Computed values

| formula | space group | case | method | result |
|---|---|---|---|---|
| tetragonal Ba4GeP | P4/mmm | - | MS-PBEl | near-Fermi-level density of states (DOS, window half-width ≈ 0.2 eV) 0.632 states/eV per atom |
| monoclinic SnWS2Se2 | Cm | - | rVV10 | calculated VBM–CBM gap 0.0 eV |
| trigonal Cd3Hg3S2Se4 | P3m1 | - | HISS | calculated minimum vertical band gap 0.799 eV |
| tetragonal Ta2TiNi | P4mm | on the lattice of Zr2TiNi | hybrid DFT (HSE06) | calculated VBM–CBM gap 0.0 eV |